First-principles data

crystal; symmetry; case; theory; remark; magnetic moment per atom [μB per atom]
hexagonal Fe6GaAs; P-6m2; spins ferromagnetic; LDA; -; 1.5
cubic Fe7Ni; Im-3m; +0.8% biaxial strain in the (111) plane; PBE; -; 2.3
trigonal Ti2CrN3; P-3m1; -; WC; -; 0.3
Sr2YRuO6; R-3; -; AM05; -; 0.3
tetragonal FeCo2MnNi4; P-4m2; -; LDA (VWN); -; 1.3
MnCoPd3Ni3; P-4m2; -3% biaxial strain in the (001) plane, other dimensions held; r2SCAN; -; 1.1
rock-salt NdS; -; -; PBEsol; -; 1.8
MnSnNP; P3m1; +0.5% uniaxial strain along [1-100]; PBE; -; 0.5
orthorhombic FeNiB; Ima2; -; WC; -; 0.7
VSnSe4; -; 2D sheet; r2SCAN; doubtful; 0.2
alpha-TeVO4; P21/c; +3% uniaxial strain along [100]; PBE; -; 0.2
tetragonal Mn2FeCo; P4/mmm; -; LDA; -; 1.7